Computed values

Within RPBE at r²SCAN's lattice, a Si vacancy defect adjacent to the H interstitial in zinc-blende SiGe (F-43m) (an ordered alloy, charge 0, Cs symmetry, local vibrational mode: the 2nd highest of 3, a bend or wag of H across its bond to Ge) is found to have a harmonic vibrational frequency (64-site supercell, single k-point) of 535 1/cm. The band of the Si-H stretch of SiH3 bonded to Si (one mode per cell) at the reacting site after the step SiH3Cl(g) → SiH3* + Cl* (at two bonded surface atoms (bare Si and bare Si)) on otherwise hydrogen-terminated Si(110) surface (cell covering 1.3 square nanometres) was studied in r²SCAN+rVV10 (remark: not checked against measurements; this method's intensities are noisy on Si and Ge, and weak ones by twofold or more; the product may have lower forms), where its IR band intensity per simulation cell (electric field along the surface normal) equals 0.0 km/mol. Within r²SCAN+rVV10, the reaction F(g) → F(surface) on F-covered Ir(111) at a coverage of 15.7 F atoms/nm², starting from the clean surface (simulation cell with a 0.76 nm² cross-section parallel to the surface) (remark: this method missed its lab check) is found to have a coverage-averaged reaction energy, 0 → this coverage of -3.48 eV. The reaction Ru(EtCp)2 → C14H17Ru* + H* (by C-H scission; Ru(EtCp)2 = bis(ethylcyclopentadienyl)ruthenium) at a full inhibitor layer of methanesulfonic acid (bound by MeSO3H → CH3SO3* + ½ H2; 5.7 per nm²), less one molecule per cell, on bare Ru(0001) (1.57 nm² cell) was studied in r²SCAN+rVV10 (remark: not checked against measurements), where its apparent activation energy relative to the separated reactants equals 0.68 eV, its activation energy from the adsorbed state equals 1.54 eV, its shift of the transition-state energy by the inhibitor, inhibited less uninhibited surface, each at its best site equals 2.97 eV and its reaction energy from the separated reactants to the adsorbed products equals 0.62 eV. the polar Pca2₁ phase of Hf0.5Zr0.5O2 with 6.25 cat.% La and 6.25 cat.% P (fully relaxed, single Hf14Zr14La2P2O64 SQS) was studied in r²SCAN+rVV10 (remark: not checked against measurements; the polar phase is strongly distorted; a more distorted form of the stress-free polar phase is lower; uncertain, as one strain is very soft), where its bulk modulus (Voigt–Reuss–Hill average) equals 151 GPa and its shear modulus (Voigt–Reuss–Hill average) equals 57 GPa. A C vacancy defect adjacent to the H interstitial in 3C-carborundum (F-43m) (3C polytype, charge 0, spin 1/2, about C2v symmetry, nucleus: H with 2 Si at 1.63 to 1.66 Å, part of the defect, 1.63 Å from the atom with the most spin) was studied in HSE06, where its isotropic ¹H HFCC a_iso equals -72.0 MHz, its ¹H anisotropic hyperfine constant b (A∥ = a + 2b) equals 23.3 MHz, its net spin within the atom's Voronoi cell equals 0.159 electrons, its site-projected net spin of s character (PAW sphere) equals -0.017 electrons and its integrated p spin density inside the atomic PAW sphere equals 0.012 electrons. A Ga atom (bonded to 4 O; 2.59 Å from the defect) at interstitial H (charge -1; as H on metal; nearest metals Zn at 1.6 Å, Ga at 2.6 Å, Zn at 2.6 Å, Zn at 3.0 Å and Ga at 3.1 Å) in amorphous Ga-Zn oxide (Ga:Zn = 1:1) was studied in r2SCAN (remark: such values missed their lab check; a learned potential made the glass; usually not the lowest form at this charge; the sign means little, as η is near 1), where its ⁷¹Ga QCC (C_Q) equals -10.6 MHz and its electric field gradient asymmetry parameter equals 0.98. layered hexagonal GaN doped with 16.7 cat% B, held flat (on a wurtzite-phase (0001) template at -1% epitaxial strain, single quasirandom Ga40B8N48 supercell) was studied in HSE06 on r²SCAN+rVV10 geometries (remark: not checked against measurements), where its energy difference from the wurtzite film, E − E_film(wurtzite) equals 417.8 meV per formula unit. Within r²SCAN+rVV10, the reaction 1/2 F2(g) → F(surface) on TiN(111), with a full layer of O in the places of the next N, after adsorbing 12.9 F per nm² (0.93 nm² cell) (remark: not checked against measurements; a rebuilt layer, which a real surface needn't reach) is found to have a coverage-averaged reaction energy, 0 → this coverage of -3.69 eV and a mean ΔE_rxn from 9.7 nm⁻² up to this coverage of -3.44 eV. Within HSE06 on r²SCAN geometries, an O atom (bonded to 2 In and 2 Ga at 2.01 to 2.19 Å) in amorphous oxide with a metal composition of In:Ga:Zn = 3:1:1 (melt-quench model no. 1, without defects) (remark: such values missed their lab check; a learned potential made the glass) is found to have a C_Q(¹⁷O) of -0.83 MHz. Within transition-state theory on PBEsol with r²SCAN+rVV10's prefactor, a single W adatom on 3% biaxially tensile-strained Mo(110) (remark: not checked against measurements) is found to have a per-path rate constant for hopping in the lowest-barrier direction at 25 °C of 0.33 s⁻¹, a per-path rate constant for hopping in the lowest-barrier direction at 100 °C of 110 s⁻¹, a per-path rate constant for hopping in the lowest-barrier direction at 250 °C of 90000 s⁻¹ and a per-path rate constant for hopping in the lowest-barrier direction at 400 °C of 3.6e+06 s⁻¹. Within ωB97X-D3(BJ), gaseous GeHFCl2⁺ (doublet, cation of: dichlorofluorogermane) is found to have a θ_F-Ge-H of 118 degrees. iPr-amd* + H2O2* → HiPr-amd* + OOH* on the Cu(111) surface (HiPr-amd: N,N'-diisopropylacetamidine, iPr-amd: N,N'-diisopropylacetamidinate) was studied in harmonic transition-state theory on rev-vdW-DF2 (remark: this method missed its lab check on barriers), where its log10 of the forward rate constant in s⁻¹ at 200 °C, per site at unit coverages equals 10.9, its log10 of the forward rate constant in s⁻¹ at 300 °C, per site at unit coverages equals 10.8, its log10 of the forward rate constant in s⁻¹ at 400 °C, per site at unit coverages equals 10.8 and its base-10 logarithm of the per-site reverse rate constant in s⁻¹ at 300 °C and unit coverages equals 9.5. Within DD-PBE0 on HSE06 geometries, an Ag-on-Zn substitution in B4 zinc(II) oxide (charge 0, spin 1/2, about C3v symmetry, nucleus: Zn with 4 O at 1.94 to 1.98 Å, 3.3 Å from the atom with the most spin, mean of 6 alike) is found to have a quadrupole coupling constant of ⁶⁷Zn of -5.51 MHz and a net spin within the atom's Voronoi cell of -0.001 electrons. An O atom (bonded to 1 In, 1 Ga and 2 Zn at 1.87 to 2.30 Å) in a-InGaZnO4 (cooling rate 270 K/ps) (melt-quench model no. 5, without defects) was studied in LAK on r²SCAN geometries (remark: such values missed their lab check; a learned potential made the glass), where its C_Q(¹⁷O) equals -2.16 MHz. Co(MeCp)2 adsorbed on α-cristobalite SiO2(101) with 4.9 single silanols per nm² (0.61 intact molecules per nm²) was studied in RPBE-D3//r²SCAN+rVV10 (remark: the same calculation in r2SCAN+rVV10 missed its lab check), where its electronic adsorption energy ΔE_ads, exothermic negative equals -0.70 eV.